Computed values

Formula & Space group & Case & Method & Remark & Result \\
\hline
α-Al$_2$O$_3$ & R$\bar{3}$c, no. 167 & interstitial N atom, charge +2, spin 1/2, about C1 symmetry, nucleus: O with 4 Al at 1.87 to 2.00 Å, 2.32 Å from the atom with the most spin & DD-PBE0 on HSE06 geometries & a lower, rearranged state exists & isotropic ¹⁷O hyperfine coupling a -14.2 MHz; axial ¹⁷O hyperfine coupling b (A∥ = a + 2b) -8.83 MHz; quadrupole coupling eQVzz/h of ¹⁷O 2.52 MHz; net spin on the atom (in its Voronoi cell) 0.046 electrons \\
clean Mo(110) & - & surface Mo atom (bonded to 10 Mo, and to C of the adsorbate; level with the adsorbate-free surface's top heavy atom; one of 8 alike) beside the adsorbed product of the step AlMe* → Al* + Me* (earlier: AlMe3 monomer dissociates at its bond to Me, then the fragment gives Me to the face), adsorption density 0.89 nm⁻² & PBEsol ΔSCF on r²SCAN+rVV10 geometries & its lab check passed, but had no case like this; the product may have lower forms & core-level Mo 3d5/2 binding energy (from the Fermi level, calibrated to one measured line) 227.73 eV; core-level Mo 3d5/2 binding-energy shift (relative to the substrate's own line) -0.17 eV \\
β-Si$_3$N$_4$(0001) bearing 6.0 NH$_2$ groups and 6.0 NH groups per nm² & - & reaction N-H* + ZrCp(NMe2)3 → N-Zr(C5H5)(NMe2)2* + HNMe2 (first ligand exchange), surface supercell of 1.50 nm² & transition-state theory on r²SCAN+rVV10 & this method missed its lab check on barriers & log10 of the rate constant of crossing the barrier in s⁻¹ (from the adsorbed state, 100 °C) -0.9; log10 of the rate constant of crossing the barrier in s⁻¹ (from the adsorbed state, 200 °C) 2.0; log10 of the rate constant of crossing the barrier in s⁻¹ (from the adsorbed state, 300 °C) 3.8; log10 of the rate constant of crossing the barrier in s⁻¹ (from the adsorbed state, 400 °C) 5.1 \\
Si$_3$H$_8$* → SiH$_3$SiH$_2$SiH$_2$* + H* step on ruthenium/silicon-terminated CsCl-type RuSi(110) & - & - & r²SCAN+rVV10//rev-vdW-DF2 & not checked against measurements; an adsorbate has partly split & reaction energy (each species adsorbed separately) 0.22 eV \\
Si & - & complex of Sn at a substitutional site and an interstitial Fe atom, charge +1, spin 3/2, about C2v symmetry, nucleus: Si with 4 Si at 2.34 to 2.36 Å, 4.55 Å from the atom with the most spin, mean of 4 alike & PBEsol on HSE06 geometries & the isotropic part lacks core polarization & isotropic ²⁹Si hyperfine coupling a -3.37 MHz; axial ²⁹Si hyperfine coupling b (A∥ = a + 2b) -0.74 MHz \\
reduced-density amorphous InGaZnO$_4$ (ρ = 4.75 g cm⁻³) & - & 11 non-hydroxyl O atoms (those within 4 Å of the defect) at interstitial H (charge -1; as a hydroxyl; nearest metals Zn at 2.4 Å, In at 2.7 Å, In at 2.8 Å, Zn at 2.9 Å and In at 2.9 Å) & r2SCAN meta-GGA & not checked against measurements; a learned potential made the glass; metals trap two of the electrons, and in HSE06 such forms are almost never as stable as charge +1; includes a lasting rearrangement of the glass; without the cell's charged background, about 0.2 eV higher per unit of positive charge & mean initial-state O 1s binding-energy shift (relative to the same atoms without the defect) -0.09 eV \\
halite-type GaN with scandium replacing 25% of the host cations & - & fully relaxed Ga$_{36}$Sc$_{12}$N$_{48}$ supercell, one special quasi-random structure & DFT-LDA & the same calculation in r2SCAN+rVV10 missed its lab check & energy relative to the wurtzite phase 415.8 meV per formula unit \\
gas-phase ligand exchange Rh(Me-amd)(CO)2 + BH3 → RhH(CO)2 + BH2N(C(CH3)(NCH3))(CH3) & - & Me-amd: N,N'-dimethylacetamidinate & ωB97X-D3(BJ) & - & Rh-N distance (reacting bond in the first reactant) 2.07 Å; Rh-N Mayer bond order (reacting bond in the first reactant) 0.93; Hirshfeld charge on the Rh in the first reactant 0.22 e; B-H distance (reacting bond in the second reactant) 1.20 Å; B-H Mayer bond order (reacting bond in the second reactant) 0.98; Hirshfeld charge on the B in the second reactant 0.18 e \\
AlH(CH3)2F* + RuF4* → Al(CH3)2F* + RuHF4* step on the (100) surface of RuAl with Al termination & - & - & harmonic transition-state theory on optB88-vdW//rev-vdW-DF2 & the same calculation in rev-vdW-DF2 missed its lab check on barriers; the barrier may be too low, as DFT didn't follow the whole path; a much lower path may exist & log10 of the forward rate constant in s⁻¹ (200 °C, per site at unit coverages) -0.9; log10 of the forward rate constant in s⁻¹ (300 °C, per site at unit coverages) 1.6; log10 of the forward rate constant in s⁻¹ (400 °C, per site at unit coverages) 3.3; log10 of the backward rate constant in s⁻¹ (300 °C, per site at unit coverages) 6.6 \\
the gas-phase reaction Ni(MeCp)(allyl) → Ni(MeCp) + allyl & - & - & PBE0-D3(BJ) & - & shortest Ni-C distance to the leaving ligand in the reactant 1.918 Å; longest Ni-C distance to the leaving ligand in the reactant 1.977 Å; total Wiberg-Mayer bond order to the leaving ligand 1.34; Bader charge on the leaving ligand in the reactant -0.23 e; electronic dissociation energy to unrelaxed fragments 362 kJ/mol \\
clean Cu(111) & - & inhibitor layer of N,N-dimethylaniline (bound by PhNMe2 → C8H10N* + ½ H2), supercell area of 1.48 nm² & optB88-vdW//r²SCAN+rVV10 & r2SCAN+rVV10 missed its lab check on layers' densities and losses; this layer may not form & reaction energy per added molecule (from 0 to 0.7 per nm²) -0.26 eV; reaction energy per added molecule (from 0.7 to 1.3 per nm²) -0.24 eV \\
amorphous fluorinated silicon oxide (SiOF) with 7 at.% fluorine (simulation cell Si$_{36}$F$_8$O$_{68}$) & - & reaction Si-F + NH3 → Si-NH2 + HF of one molecule with one Si-F bond, at one 1.58 Å bond picked for a low transition state, with the attacked Si bonded to F at 1.58, O at 1.60, O at 1.61 and O at 1.62 Å, and the leaving F to Si at 1.58 Å, the 1st of 2 such, at the transition state & r²SCAN+rVV10 & the glass is a bond-switching model; other bonds change too; the highest of 2 saddles & Bader charge of the attacked Si 3.23 e; Bader charge of the leaving F -0.81 e; Bader charge of the molecule's N -1.55 e; Bader charge of the transferred H 0.61 e \\